Simulation summary

We ran SevenNet-l3i5 (machine-learned potential) on Ba3Ru2SnO9 (space group Cmmm) and found that its arithmetic mean of the Voigt and Reuss shear moduli is 74.34 GPa, its E_Hill is 192.1 GPa, its Poisson's ratio (Hill) is 0.292, its longitudinal acoustic velocity (polycrystalline average) is 6.021 km s⁻¹, its speed of sound (shear waves, polycrystal) is 3.262 km s⁻¹ and its Debye temperature from elastic constants is 450.8 K.
We ran PW91 on CsSnClI2 (space group P4/mmm, #123) (at 2 GPa) (remark: doubtful: the gap is so narrow that the bands may be crossed or inverted) and found that its computed Eg^dir is 0.049 eV.
When Hg3Sb (space group Fm-3m, #225) is calculated with PET-OMAD-S (machine-learned potential), the elastic constant C11 is 50.49 GPa, the elastic constant C12 is 52.14 GPa and the elastic constant C44 is -4.91 GPa.
We ran PBEsol on WIr3 (space group Pm-3m, #221) and found that its lowest ω_opt(Γ) (< 0 if imaginary) is 112.2 cm-1.
We ran PBE on Mn3ZnN (space group Pm-3m, #221) (on the lattice of Ni3ZnN) and found that its average nearest-neighbor distance ⟨dNN⟩ is 2.040 Å and its ⟨d⟩ from the Mn site to its 2 NNs is 1.884 Å.
We ran optB88-vdW on NaLi3Ta2Nb2O12 (space group Cm, #8) and found that its computed VBM–CBM gap is 3.52 eV.
We ran revPBE on LaScAl2O6 (space group R32, #155) (remark: doubtful: it includes the strain energy of another functional's geometry) and found that its E_form is -2.99 eV/atom.
We ran SevenNet-0 (machine-learned potential) on Co2PtSi6 (space group P-3m1) and found that its volume is 14.0 Å³/atom.
When CaMnSSe (space group Cm, #8) (+1.6% uniaxial strain along [100], other dimensions held) is calculated with PBE, the maximum local spin moment is 4.661 μB.
We ran PBEsol on Nb4AsP3 (space group Cc, #9) (Cc order with 50% unlike pairs) (remark: doubtful: it includes the strain energy of another functional's geometry) and found that its energy relative to the C2 ordering is -1.207 meV/atom.
We ran PBE on ZrTiSe4 (space group P-4m2, #115) (remark: doubtful: the gap is so narrow that the bands may be crossed or inverted) and found that its computed Eg^dir is 0.114 eV.
We ran LDA on NbMo3Se2Te6 (space group Cm) (remark: doubtful) and found that its average DOS within approximately ±0.4 eV of the Fermi level is 0.330 states/eV per atom.
When aluminum nitride (-2% biaxial strain in the (0001) plane) is calculated with MACE-MPA-0 (machine-learned potential), the energy difference ΔE with respect to the unstrained lattice is 12.27 meV/atom and the mean in-plane stress σ∥ (positive = tensile) is -9.571 GPa.
We ran EAM (force field) on Co3Ag2Cu (space group P3m1, #156) (remark: without LO-TO splitting) and found that its ω_max(Γ) is 298 cm-1.
We ran LAK on an ultrathin sheet of tungsten sulfoselenide (+0.75% uniaxial strain along a shortest lattice vector) (remark: doubtful) and found that its VBM depth below vacuum is 5.39 eV.
When wurtzite boron nitride (-0.75% biaxial strain in the (0001) plane) is calculated with PBEsol, the low-frequency dielectric constant is 6.7. In experiments on unstrained BN (cubic), the static permittivity is 7.1 (polycrystal, 298 K, hot-pressed compact of crystallites, infrared reflectivity oscillator analysis).